r2SCAN with HSE06's shift gives amorphous H44C29Si17O10 at 2.329 g/cm³ (remark: a learned potential made the glass; this method failed a lab check: refractive index) an optical constant n at 633 nm of 2.014. r2SCAN with HSE06's shift gives amorphous BN (mass density 2.735 g cm⁻³) (remark: a learned potential made the glass; this method failed a lab check: refractive index) an optical constant n at 633 nm of 2.148. r2SCAN with HSE06's shift gives amorphous H35B22N22C21 at 2.696 g/cm³ (remark: a learned potential made the glass; this method failed a lab check: refractive index) an optical constant n at 633 nm of 2.194. r2SCAN with HSE06's shift predicts that amorphous zinc tungsten silicon germanium oxide (W/(Zn+W+Si+Ge) = 0.2, Si/(Zn+W+Si+Ge) = 0.19, Ge/(Zn+W+Si+Ge) = 0.1) (remark: a learned potential made the glass) has an optical constant n at 633 nm of 1.855. r2SCAN with HSE06's shift gives amorphous Zn79Ge21 oxide (remark: a learned potential made the glass) an optical constant n at 633 nm of 1.951. r2SCAN with HSE06's shift predicts that amorphous Si0.108B0.452C0.441:H (7 at.% H, mass density 2.721 g cm⁻³) (remark: a learned potential made the glass; this method failed a lab check: refractive index) has an optical constant n at 633 nm of 2.977. r2SCAN with HSE06's shift gives amorphous H40Si33N17O10 at 2.318 g/cm³ (remark: a learned potential made the glass; this method failed a lab check: refractive index) an optical constant n at 633 nm of 2.098. r2SCAN with HSE06's shift predicts that amorphous zinc gallium oxide (Ga/(Zn+Ga) = 0.42) (remark: a learned potential made the glass) has an optical constant n at 633 nm of 1.960. r2SCAN with HSE06's shift gives amorphous C45B20Si20N15 at 2.854 g/cm³ (remark: a learned potential made the glass; this method failed a lab check: refractive index) an optical constant n at 633 nm of 2.687. r2SCAN with HSE06's shift gives amorphous H37Si35C28 at 2.169 g/cm³ (remark: a learned potential made the glass; this method failed a lab check: refractive index) an optical constant n at 633 nm of 2.336. r2SCAN with HSE06's shift gives amorphous Si0.229B0.257N0.514:H (30 at.% H, mass density 2.051 g cm⁻³) (remark: a learned potential made the glass; this method failed a lab check: refractive index) an optical constant n at 633 nm of 1.880. r2SCAN with HSE06's shift predicts that amorphous SiC0.213N0.12 (mass density 2.227 g cm⁻³) (remark: a learned potential made the glass; this method failed a lab check: refractive index) has an optical constant n at 633 nm of 3.575. r2SCAN with HSE06's shift gives amorphous Zn64In30Sn6 oxide (remark: a learned potential made the glass) an optical constant n at 633 nm of 2.173. r2SCAN with HSE06's shift gives amorphous B0.538N0.462:H (35 at.% H, mass density 1.638 g cm⁻³) (remark: a learned potential made the glass; this method failed a lab check: refractive index) an optical constant n at 633 nm of 1.876. r2SCAN with HSE06's shift gives amorphous Si49H33N18 at 2.027 g/cm³ (remark: a learned potential made the glass; this method failed a lab check: refractive index) an optical constant n at 633 nm of 2.877. r2SCAN with HSE06's shift predicts that amorphous zinc tungsten gallium oxide (W/(Zn+W+Ga) = 0.2, Ga/(Zn+W+Ga) = 0.17) (remark: a learned potential made the glass) has an optical constant n at 633 nm of 1.969.